Computed values

formula, symmetry, system, theory, remark, result
Mg_S in free-standing monolayer 2H-WS2, -, -, HSE06, -, most stable charge state for E_F at midgap 0.00 e; most positive stable charge state 1 e; most negative stable charge state -1 e
Mg-doped antipolar orthorhombic Pbca HfO2 with 6.25% Mg on the cation sites and 3.12% charge-compensating O vacancies on the O sites, -, "on a (111) polar-phase template at -2% epitaxial strain, in its own energetically favored orientation, one Hf30Mg2O62 quasirandom configuration", r2SCAN+rVV10, -, mean Bader charge on Mg atoms 1.77 e; mean Bader charge on Hf atoms 2.72 e; mean Bader charge on O atoms -1.37 e
molybdenum mononitride (MoN), "Pnma, No. 62", "diffusion of interstitial Br, in its equilibrium configuration Br kicks out a host N atom and occupies its site", r2SCAN+rVV10 on rescaled r2SCAN geometries, "not checked against measurements; the small cell strains the interstitial, raising its energy; the small cell strains the saddle, raising its energy; one hop wasn't confirmed by a DFT saddle, so a barrier may be higher; a lower path may have been missed", migration barrier for 3D diffusion without ZPE correction 5.06 eV; energy barrier to diffusion in 3D with zero-point vibrational energy from r2SCAN 5.05 eV
"hydroxylated monoclinic HfO2(001), with 7.6 bridging OH per nm²", -, "reaction O-H* + SiH(NMe2)3 → O-SiH(NMe2)2* + HNMe2 (first ligand exchange), 1.06 nm² supercell", r2SCAN+rVV10, this method missed its lab check on barriers, activation energy from the adsorbed state 0.21 eV; E(TS) − E(separated reactants) -0.93 eV; back-reaction barrier from the surface-bound products 0.19 eV
P42/nmc tetragonal ZrO2 containing 6.25% strontium and 6.25% tungsten on the metal sites, -, "stress-free, Zr28Sr2W2O64 SQS supercell, one configuration", r2SCAN+rVV10, not checked against measurements, average high-frequency dielectric constant ε_∞ 5.06
"hydroxylated β-Ga2O3(010), with 5.8 terminal OH and 5.8 bridging OH per nm²", -, "reaction O-H* + Sn(NMe2)4 → O-Sn(NMe2)3* + HNMe2 (first ligand exchange), 1.37 nm² cell", transition-state theory on rev-vdW-DF2//r2SCAN+rVV10, r2SCAN+rVV10 missed its lab check on barriers; a lower path may exist; the products lie above the transition state, base-10 logarithm of the forward reaction rate constant (s⁻¹) from the adsorbed complex at 100 °C 11.1; base-10 logarithm of the forward reaction rate constant (s⁻¹) from the adsorbed complex at 200 °C 11.4; base-10 logarithm of the forward reaction rate constant (s⁻¹) from the adsorbed complex at 300 °C 11.6; base-10 logarithm of the forward reaction rate constant (s⁻¹) from the adsorbed complex at 400 °C 11.8
"amorphous multicomponent oxide with In, Ga and Zn cations in a mole ratio of 1:4:1", -, "Ga atom (bonded to 4 O; 3.86 Å from the defect) at interstitial H (charge -1; as a hydroxyl; nearest metals Ga at 2.5 Å, In at 2.7 Å, In at 2.8 Å, In at 3.2 Å and Ga at 3.2 Å)", r2SCAN, "not checked against measurements; a learned potential made the glass; metals trap two of the electrons, and in HSE06 such forms are almost never as stable as charge +1; without the cell's charged background, about 0.2 eV higher per unit of positive charge; with the core hole its sign may differ", initial-state Ga 1s binding energy relative to the average for gallium in the defect-free film -0.37 eV; initial-state chemical shift of the Ga 1s XPS binding energy from the same atom's defect-free value -0.11 eV
Sc(Me-amd)3 adsorbed on Al/Sc-terminated Al3Sc(111), -, "Me-amd: N,N'-dimethylacetamidinate", detailed balance with unit sticking on rev-vdW-DF2, this method missed its lab check on binding energies, log10 k_des (s⁻¹) at 200 °C -4.5; log10 k_des (s⁻¹) at 300 °C 0.2; log10 k_des (s⁻¹) at 400 °C 3.4